Calculated properties

Ca2GeN2 (Cmce) by DFT (r2SCAN) → R(450 nm) 22 %, R(550 nm) 19 %, R(633 nm) 19 %, R(650 nm) 19 %
Y3IrPtAgIn3 (P-6) by DFT (r2SCAN) → R(450 nm) 48 %, R(550 nm) 53 %, R(633 nm) 53 %, R(650 nm) 53 %
Y4Mg3In (R-3m) by DFT (r2SCAN) → R(450 nm) 53 %, R(550 nm) 53 %, R(633 nm) 51 %, R(650 nm) 51 %
Sr2HfPt4Ga3 (P-4m2) by DFT (r2SCAN) → R(450 nm) 46 %, R(550 nm) 43 %, R(633 nm) 57 %, R(650 nm) 59 %
Y4AuInO (Cmcm) by DFT (r2SCAN) → R(450 nm) 46 %, R(550 nm) 51 %, R(633 nm) 54 %, R(650 nm) 55 %
CaRh2Ge2 (P4/nmm) by DFT (r2SCAN) → R(450 nm) 49 %, R(550 nm) 54 %, R(633 nm) 66 %, R(650 nm) 67 %
Ca4LaY3Se8 (R-3m) by r2SCAN+rVV10 → R(450 nm) 10 %, R(550 nm) 7 %, R(633 nm) 16 %, R(650 nm) 20 %
Pd4BiSe (Imma) by DFT (r2SCAN) → R(450 nm) 50 %, R(550 nm) 52 %, R(633 nm) 57 %, R(650 nm) 58 %
MgScNb2N4 (P2/m) by DFT (r2SCAN) → R(450 nm) 28 %, R(550 nm) 29 %, R(633 nm) 62 %, R(650 nm) 63 %
Ca2AuGa7 (P4mm) by DFT (r2SCAN) → R(450 nm) 62 %, R(550 nm) 60 %, R(633 nm) 62 %, R(650 nm) 63 %
Ni3Cu2Ga2 (C2/m) by DFT (r2SCAN) → R(450 nm) 50 %, R(550 nm) 58 %, R(633 nm) 62 %, R(650 nm) 63 %
La2Rh4Sn3Ge (P-4m2) by DFT (r2SCAN) → R(450 nm) 45 %, R(550 nm) 49 %, R(633 nm) 47 %, R(650 nm) 47 %
Cr3N2 (R-3c) by DFT (r2SCAN) → R(450 nm) 50 %, R(550 nm) 54 %, R(633 nm) 53 %, R(650 nm) 54 %
Sc3Zr3PdTe2 (P-62m) by DFT (r2SCAN) → R(450 nm) 49 %, R(550 nm) 54 %, R(633 nm) 55 %, R(650 nm) 56 %
BaCaPd2P2 (P-3m1) by DFT (r2SCAN) → R(450 nm) 41 %, R(550 nm) 39 %, R(633 nm) 50 %, R(650 nm) 51 %
Y3Te4 (Pbam) by r2SCAN+rVV10 → R(450 nm) 34 %, R(550 nm) 29 %, R(633 nm) 22 %, R(650 nm) 21 %
Sc3Mg2Zn2 (C2/m) by DFT (r2SCAN) → R(450 nm) 49 %, R(550 nm) 52 %, R(633 nm) 54 %, R(650 nm) 54 %
Ba4RhAuZn2 (P-6m2) by r2SCAN+rVV10 → R(450 nm) 49 %, R(550 nm) 48 %, R(633 nm) 52 %, R(650 nm) 53 %
Y2IrIn (P4/mmm) by DFT (r2SCAN) → R(450 nm) 46 %, R(550 nm) 46 %, R(633 nm) 51 %, R(650 nm) 52 %
CaMg9Au3 (C2/m) by DFT (r2SCAN) → R(450 nm) 70 %, R(550 nm) 75 %, R(633 nm) 77 %, R(650 nm) 77 %
TbAu2Si2 (I4/mmm) by DFT (r2SCAN) → R(450 nm) 50 %, R(550 nm) 49 %, R(633 nm) 47 %, R(650 nm) 48 %
Sc3TiC2S2 (P3m1) by DFT (r2SCAN) → R(450 nm) 40 %, R(550 nm) 40 %, R(633 nm) 40 %, R(650 nm) 39 %
NbCo4Zn (F-43m) by DFT (r2SCAN) → R(450 nm) 57 %, R(550 nm) 56 %, R(633 nm) 60 %, R(650 nm) 61 %
La2AsBr2 (P-3m1) by r2SCAN+rVV10 → R(450 nm) 24 %, R(550 nm) 16 %, R(633 nm) 14 %, R(650 nm) 15 %
Sc8RuAg2 (C2/m) by DFT (r2SCAN) → R(450 nm) 47 %, R(550 nm) 48 %, R(633 nm) 49 %, R(650 nm) 50 %
TaNb2Ge6 (C222) by DFT (r2SCAN) → R(450 nm) 56 %, R(550 nm) 58 %, R(633 nm) 58 %, R(650 nm) 57 %
LaPdPt4 (F-43m) by DFT (r2SCAN) → R(450 nm) 61 %, R(550 nm) 64 %, R(633 nm) 58 %, R(650 nm) 57 %
V4Sn2CN (P-3m1) by DFT (r2SCAN) → R(450 nm) 45 %, R(550 nm) 47 %, R(633 nm) 50 %, R(650 nm) 50 %
Zr10Bi3Sb3 (P-62m) by DFT (r2SCAN) → R(450 nm) 45 %, R(550 nm) 46 %, R(633 nm) 53 %, R(650 nm) 55 %
Mg8Pt2Sn (C2/m) by DFT (r2SCAN) → R(450 nm) 65 %, R(550 nm) 69 %, R(633 nm) 67 %, R(650 nm) 67 %
Ti10Sb6P (P-31m) by DFT (r2SCAN) → R(450 nm) 40 %, R(550 nm) 46 %, R(633 nm) 49 %, R(650 nm) 50 %
Y2Ag2Al3 (Cmcm) by DFT (r2SCAN) → R(450 nm) 44 %, R(550 nm) 54 %, R(633 nm) 52 %, R(650 nm) 51 %